Computed values

the reaction cyclo[C(C)CCHC(CC)CHCH]* → CCHC(CC)CHCHCC* on Ru(0001)
functional: harmonic transition-state theory on rev-vdW-DF2
remark: this method missed its lab check on barriers
log10 of the forward rate constant in s⁻¹ (200 °C): 2.4
log10 of the forward rate constant in s⁻¹ (300 °C): 4.3
log10 of the forward rate constant in s⁻¹ (400 °C): 5.8
log10 of the backward rate constant in s⁻¹ (300 °C): 3.0

a-InGaZnO4 at a low density of 5.24 g/cm³, O atom (bonded to 2 In and 1 Zn; 3.52 Å from the defect) at an O vacancy holding two H (charge +2; as one H on metal and a hydroxyl; the missing O was bonded to 2 Ga and 1 Zn; nearest metals Ga at 1.9 Å, Ga at 1.9 Å, Zn at 2.6 Å, In at 3.6 Å and Ga at 3.8 Å)
functional: HSE06 on r2SCAN geometries
remark: such values missed their lab check; a learned potential made the glass
quadrupole coupling C_Q of ¹⁷O: 4.23 MHz

dried amorphous SiO2, with strained, exposed Si and 1.4 free OH per nm², reaction SiCl4 → SiCl3* + Cl*, 1.45 nm² cell
functional: optB88-vdW//r2SCAN+rVV10
remark: not checked against measurements; one patch of a glass that a learned potential made; the slab has a lower form
reaction energy (from the separated reactants to the adsorbed products): -3.23 eV

N_O defect in a-In-Ga-O (In/Ga = 3/1), original O-site coordination: 1 Ga + 3 In at 2.01, 2.07, 2.08 and 2.28 Å, respectively
functional: HSE
remark: a learned potential made the glass; not checked against measurements, and a related check on crystals missed; a single hole may be bound too weakly; one site in one model
transition level below conduction band (+1/0): 0.29 eV
transition level below conduction band (0/-1): 0.92 eV
transition level above valence band (+1/0): 1.92 eV
transition level above valence band (0/-1): 1.29 eV

thermal NbSi2 ALD on Si-terminated NbSi2(10-12) with Nb(N(CH3)2)5 as the niobium precursor and SiH2Cl2 as the subsequent co-reactant, doses: 10 Pa for 2 s then 100 Pa for 10 s, with 5 s purges
functional: a mean-field microkinetic model on optB88-vdW//rev-vdW-DF2 (worse than guessing on published processes)
remark: this model missed its lab check; growth from the precursor alone may be false; the model has no sink for the precursor's carbon, so any that stays limits growth; some by-products' volatility is assumed; saturation is unsure, as dense layers rebuild the surface; self-limited growth, with solid SiC favoured; the precursor alone deposits more if its residues can form a compound
net Nb growth per cycle (400 °C): 0.54 atoms/nm²
net Si growth per cycle (400 °C): 1.1 atoms/nm²

t-ZrO2:Fe (P42/nmc) with 6.25% Fe on the cation sublattice and 1.56% charge-compensating V_O on the O sublattice, σ = 0, single SQS configuration, Zr30Fe2O63
functional: r²SCAN
remark: not checked against measurements
shortest edge of the pseudocubic cell: 5.090 Å
middle edge of the pseudocubic cell: 5.090 Å
longest edge of the pseudocubic cell: 5.215 Å

gas-phase ion-pair formation e⁻ + SeMe(SiH3) → Se(SiH3)⁻ + CH3⁺ + e⁻
functional: B2GP-PLYP-D3(BJ)//ωB97X-D3(BJ)
remark: not checked against measurements
thermochemical threshold energy at 0 K: 9.77 eV

surface reaction between MoO2F2* and SiH3* giving MoO2F* and SiH3F* on molybdenum (110)
functional: optB88-vdW//rev-vdW-DF2
remark: this method puts whole depositions too far uphill
reaction energy (each species adsorbed separately): -0.40 eV

the 180° domain wall on (21-30) in wurtzite InN, an IDB* with a kink every 2½ cells, whose step moves those kinks, at -2% biaxial strain across the polar axis
functional: r2SCAN+rVV10
remark: one structure has almost no gap
mean bond length of In (inside a domain): 2.140 Å
mean bond length of In (at the wall): 2.134 Å
mean bond length of In (at the moving wall's transition state): 2.130 Å

additional yttrium atom in the amorphous Si4O5N2 matrix, lowest-energy site per supercell, averaged over supercells
functional: HSE06 on r2SCAN geometries
remark: not checked against measurements; a learned potential made the glass
transition level above valence band (+3/+1): 1.53 eV

Co single atom on free-standing graphene with a V_C defect whose 3 nearest-neighbour atoms are substituted by N
functional: r2SCAN+rVV10
remark: not checked against measurements; leaving the opening costs more
barrier to pass through the sheet from where it lands: 1.64 eV

o-HfO2 (Pca2_1), silicon dopant on a hafnium site (SiHf), charge -1, spin 1/2, about C1 symmetry, nucleus: Si with 3 O at 1.68 to 1.71 Å, part of the defect and with the most spin
functional: DD-PBE0 on HSE06 geometries
remark: the electron may be partly the host's own
net spin on the atom (in its Voronoi cell): 0.596 electrons

gas-phase dissociation GeMe2(OMe) → GeMe2 + OCH3
functional: PBE0-D3(BJ)//ωB97X-D3(BJ)
remark: not checked against measurements; a structure keeps a stray imaginary mode
bond dissociation energy at 0 K: 2.61 eV

solid Cu2(C11H23N2O)2 (C11H23N2O has SMILES CC(C)N=C([N-]C(C)C)OC(C)(C)C), molecular lattice, primitive orthorhombic, sp. gr. Pbca, Z = 4
functional: rev-vdW-DF2
mean Cu-N bond length: 1.877 Å
mean bridged Cu-Cu distance: 2.420 Å
shortest intermolecular C-H contact: 2.78 Å
shortest intermolecular H-H contact: 2.25 Å
shortest intermolecular N-H contact: 2.84 Å
shortest intermolecular Cu-C contact: 3.80 Å

dissociative attachment process e + SiFBrI2 → F + SiBrI2⁻ in the gas phase
functional: CCSD(T)//ωB97X-D3(BJ)
remark: not checked against measurements
thermochemical threshold energy at 0 K: 3.05 eV

TiN(001)/monoclinic HfO2(010)/TiN(001) capacitor, N atom (bonded to 6 Ti at 2.02 to 2.16 Å; 3.4 Å from the defect's centre; 2.1 Å into the electrode from the electrode's outer plane) at interstitial H (3.1 Å into the electrode from the electrode's outer plane) in a stack
functional: r²SCAN
remark: one small model of the interface; the stack has a lower, rebuilt form
Bader charge of N (ground state): -1.83 e

bare (111) face of copper, HfCl4 adsorbed on a full inhibitor layer of pyridine (bound by pyridine → C5H4N* + ½ H2; 4.7 per nm²), less one molecule per cell,, 1.48 nm² supercell, gas pressure 10 Pa
functional: transition-state theory on rev-vdW-DF2//r2SCAN+rVV10
remark: not checked against measurements; it binds more strongly between the inhibitors; rates may be too high at low temperature; with estimated vibrations
log10 of the equilibrium fractional coverage by the intact molecule, ignoring reactions (250 °C): -7.1

isolated neutral C–S atom pair, spin treatment: unrestricted, state: lowest found
functional: scalar-relativistic r2SCAN
expectation value of S² (0.8 Å apart): 0.00
expectation value of S² (0.9 Å apart): 0.00
expectation value of S² (1 Å apart): 0.00
expectation value of S² (1.1 Å apart): 0.00
expectation value of S² (1.2 Å apart): 0.00
expectation value of S² (1.3 Å apart): 0.00

Si(100)-(2×1), with one Cl on each dimer atom, one impact of a neutral 35 eV Ar atom, incident along the normal, on a line that passes 1.91 Å from Si 1.2 Å below the top and 0.14 Å from Si 2.5 Å below the top, slab at 0 K, depths below the host's highest atom, negative above it
functional: r2SCAN molecular dynamics
remark: one trajectory, not a mean
kinetic energy of the slab (at 548.7 fs): 2.16 eV

Zn(Me-amd) adsorbed on Ir(111), Me-amd: N,N'-dimethylacetamidinate
functional: rev-vdW-DF2
remark: this method missed its lab check; some starts fell apart, so it may be short-lived
formation energy (against Zn(s), CH4(g), NH3(g) and H2(g)): 2.37 eV

atomic Mo adsorbed on Mo/Si-terminated tetragonal MoSi2(110)
functional: RPBE//rev-vdW-DF2
remark: the same calculation in rev-vdW-DF2 missed its lab check
formation energy (against Mo(s)): 1.80 eV

CHCHCH adsorbed on Si-terminated MnP-type RhSi(011) (axes b < a < c)
functional: rev-vdW-DF2
net Bader charge on the adsorbate: -1.44 e
work function change on adsorption (one adsorbate per 1.58 nm²): -0.12 eV
highest harmonic wavenumber of the adsorbate: 3067 cm-1

Rh, substitutional zirconium (ZrRh)
functional: RPBE
remark: the same calculation in PBEsol missed its lab check
relaxation volume: 6.4 Å³
slope of the formation energy with tensile biaxial strain in the (111) plane: -143 meV/%
slope of the formation energy with tensile strain under uniaxial stress along [100]: -39 meV/%

porous low-k organosilicate glass (SiCOH) with two methyl groups per three Si atoms (simulated as Si27C18O45H54), one Kr atom
functional: r2SCAN+rVV10
remark: not checked against measurements; the glass is a bond-switching model
solution energy at the lowest site (from the free gas, negative if bound, median over 5 cells): -0.22 eV
solution energy at the lowest site with zero-point energy (from the free gas, negative if bound, median over 5 cells): -0.22 eV